{"compound": "perovskite calcium ferrate(IV)", "space_group": "Pnma", "method": "r²SCAN", "width of the hyperbolic range of photon energy [eV]": 0.00, "chroma C*": 11, "lightness L*": 66.2, "redness a*": -1, "yellowness b*": -11, "least plasma energy over polarisations [eV]": 3.41}
{"compound": "WNi4", "space_group": "I4/m", "method": "r²SCAN", "width of the hyperbolic range of photon energy [eV]": 0.00, "chroma C*": 3, "lightness L*": 83.2, "redness a*": -2, "yellowness b*": -2, "least plasma energy over polarisations [eV]": 2.95}
{"compound": "orthorhombic lanthanum titanium trioxide", "method": "r²SCAN", "width of the hyperbolic range of photon energy [eV]": 0.00, "chroma C*": 13, "lightness L*": 45, "redness a*": 1, "yellowness b*": 13, "share of sunlight that a flat surface absorbs [%]": 75}
{"compound": "MoTaN", "space_group": "P4/nmm", "method": "r²SCAN", "width of the hyperbolic range of photon energy [eV]": 0.44, "chroma C*": 10, "lightness L*": 79, "redness a*": 2, "yellowness b*": 10, "least plasma energy over polarisations [eV]": 2.05}
{"compound": "Bi3Pt2Sb", "space_group": "P21", "method": "r²SCAN", "width of the hyperbolic range of photon energy [eV]": 0.00, "chroma C*": 1, "lightness L*": 83, "redness a*": 0.00, "yellowness b*": -1, "least plasma energy over polarisations [eV]": 2.78}
{"compound": "In4IrLi3", "space_group": "I4/mmm", "method": "r2SCAN+rVV10", "width of the hyperbolic range of photon energy [eV]": 0.00, "chroma C*": 6, "lightness L*": 75, "redness a*": 2, "yellowness b*": -6, "least plasma energy over polarisations [eV]": 3.86}
{"compound": "trigonal platinum dibismuthide", "space_group": "P31m", "method": "r²SCAN", "width of the hyperbolic range of photon energy [eV]": 0.00, "chroma C*": 2, "lightness L*": 84, "redness a*": -1, "yellowness b*": 1, "least plasma energy over polarisations [eV]": 3.00}
{"compound": "AlCo3Fe2", "space_group": "P-3m1", "method": "r²SCAN", "width of the hyperbolic range of photon energy [eV]": 0.00, "chroma C*": 2, "lightness L*": 80, "redness a*": 1, "yellowness b*": 2, "least plasma energy over polarisations [eV]": 4.91}
{"compound": "Bi2Au6Ca", "space_group": "P3m1", "method": "r2SCAN+rVV10", "width of the hyperbolic range of photon energy [eV]": 0.00, "chroma C*": 2, "lightness L*": 81, "redness a*": -2, "yellowness b*": 1, "least plasma energy over polarisations [eV]": 1.79}
{"compound": "SnNi2Ti2", "space_group": "P42/mnm", "method": "r2SCAN+rVV10", "width of the hyperbolic range of photon energy [eV]": 0.00, "chroma C*": 3, "lightness L*": 80.2, "redness a*": 1, "yellowness b*": 3, "least plasma energy over polarisations [eV]": 1.85}
{"compound": "SnCoU", "space_group": "P-62m", "method": "r²SCAN", "width of the hyperbolic range of photon energy [eV]": 0.00, "chroma C*": 4, "lightness L*": 79.1, "redness a*": -2, "yellowness b*": 4, "least plasma energy over polarisations [eV]": 1.64}
{"compound": "Mg2Pd3Sb", "space_group": "P-3m1", "method": "r²SCAN", "width of the hyperbolic range of photon energy [eV]": 0.00, "chroma C*": 3, "lightness L*": 75.5, "redness a*": 0.00, "yellowness b*": 3, "least plasma energy over polarisations [eV]": 5.88}